tetragonal C1 Mo1 N2 Ti2 in I4mm, tetragonal | PET-OMat-S (machine-learned potential) | elastic stiffness c44: 110.7 GPa | Voigt-Reuss-Hill Poisson ratio ν_VRH: 0.276 | longitudinal sound velocity v_l (polycrystalline): 8.521 km s⁻¹ | transverse elastic wave velocity in the polycrystal: 4.741 km s⁻¹ | Θ_D (elastic): 729.6 K